compound	symmetry	system	experiment	functional	remark	result
K2NiF4-type potassium tetrafluoromanganate(II)	-	-	-	DFT (LDA)	-	cell volume per atom 15.2 Å³/atom
tetragonal WHfCN	#123	-	-	revPBE	-	electronic DOS in a window of about ±0.2 eV centered on the Fermi energy 0.494 states/eV per atom; average Fermi velocity 6.420 10⁵ m/s
orthorhombic ZnSnPSb	#25	-	-	DFT (PBEsol)	-	ΔH$_f$ 0.02 eV atom⁻¹
B3 lithium chloride	-	-	-	DFT (LDA)	-	total energy with respect to the I4/mmm structure -37.00 meV/atom
TiV2N3	I4/mmm	-	-	DFT (PBEsol)	-	bulk elastic modulus 318 GPa
Se	Pm-3m	-	-	PBE+D3	doubtful	total energy with respect to the C2/m structure 0.17 meV/atom
RhCu	Cmmm	at 3 GPa	-	PET-MAD-S 1.6 (machine-learned potential)	-	cell volume per atom 12.7 Å³/atom
V2GaN	P63/mmc	+2% uniaxial strain along [0001], other dimensions held	-	CHGNet 0.3.0 (machine-learned potential)	-	energy relative to the unstrained structure 3.033 meV/atom; σ$_{uniaxial}$ (tensile > 0) 3.568 GPa
AgFe2BiO4	P4/nmm	-	-	PBE+U	-	magnetic moment per atom 0.00 μB per atom
trigonal tin dioxide (SnO$_2$)	#154	-	SnO2 (tetragonal, P42/mnm): formation enthalpy -577.6 kJ/mol (298.15 K)	DFT (PBEsol)	-	ΔH$_f$ -1.37 eV atom⁻¹
tetragonal stannous fluoride (SnF$_2$)	#92	+0.8% uniaxial strain along [100]	-	hybrid DFT (HSE06)	doubtful: it includes the strain energy of another functional's geometry	energy relative to the unstrained structure 0.207 meV/atom
tetragonal SrPbTi$_2$O$_6$	#107	-	-	DFT (PBE)	-	density ρ 6.285 g/cc; mean distance to the closest neighbouring atom 2.028 angstrom; lattice parameter a 5.534 angstrom; unit-cell edge length c 8.395 angstrom; average distance from the Sr site to its 4 nearest neighbors 2.639 angstrom
bismuth(III) sulfide (Bi$_2$S$_3$)	-	nanosheet, +1.5% uniaxial strain along a shortest lattice vector	-	DFT (PBE)	-	ionization potential 6.47 eV
orthorhombic SrPbZr$_2$O$_6$	#25	on the lattice of CaPbZr2O6	-	DFT (r2SCAN)	-	theoretical band gap 3.96 eV
LuInGa2O6	P-3m1	-	-	hybrid DFT (HSE06)	-	theoretical direct band gap 3.869 eV
tetragonal Ga$_5$PSb$_4$	#82	-	-	PBEsol+D3	-	theoretical band gap 0.33 eV
tetragonal NdBC	#107	-	-	DFT (r2SCAN)	-	cell volume per atom 17.3 Å³/atom
FePdAs2Se2	P21	-	-	DFT (PBEsol)	doubtful: the gap is so narrow that the bands may be inverted	directional harmonic mean hole mass ⟨1/m$_h$*⟩⁻¹ 0.901 m0
FeNi3	Pmmm	-	FeNi3 (Cu3Au type, Pm-3m): saturation moment per atom 1.2 μB (0 K, ordered state)	WC	-	magnetic moment per atom 1.13 μB per atom
hexagonal Ag$_2$InSn	#187	-	-	PET-MAD-S 1.6 (machine-learned potential)	-	VRH shear modulus G 8.95 GPa; E$_{VRH}$ 25.59 GPa; C$_{11}$ 70.18 GPa; C$_{12}$ 54.98 GPa; C$_{13}$ 49.34 GPa; C$_{33}$ 102.3 GPa
wurtzite indium antimonide	-	-	InSb (zincblende, F-43m): shear modulus 24.2 GPa (isotropic polycrystal average), Young's modulus 61.9 GPa (isotropic polycrystal average)	DFT (PBEsol)	doubtful	VRH shear modulus G 18.24 GPa; E$_{VRH}$ 47.93 GPa; C$_{11}$ 68.05 GPa; C$_{12}$ 36.23 GPa; C$_{13}$ 22.88 GPa; C$_{33}$ 85.43 GPa
monoclinic ScYAl$_2$N$_4$	#10	-	-	SevenNet-0+D3(BJ) (machine-learned potential)	-	cell volume per atom 10.7 Å³/atom
rhombohedral HfZr$_3$CN$_3$	#160	+2.4% biaxial strain in the (0001) plane	-	DFT (PBE)	-	relative change in the (0001) interplanar spacing -1.656 %
trigonal Ge$_2$Ti$_2$Te$_5$	#164	+0.75% biaxial strain in the (11-20) plane	-	rev-vdW-DF2	-	cell volume per atom 26.2 Å³/atom